First-principles data

When one impact of a neutral 25 eV Cl atom on adsorbate-free Cu(111) (incident along the normal, aimed at a point 0.1 Å from the highest Cu atom, on a line that passes 0.10 Å from Cu at the top and 1.36 Å from Cu 2.1 Å below the top, slab at 0 K) is calculated with r2SCAN molecular dynamics (remark: not checked against measurements; one trajectory, not a mean), the energy along the normal that the reflected Cl lacks to escape is 0.55 eV and the lateral kinetic energy of the reflected Cl (as it comes clear) is 0.82 eV.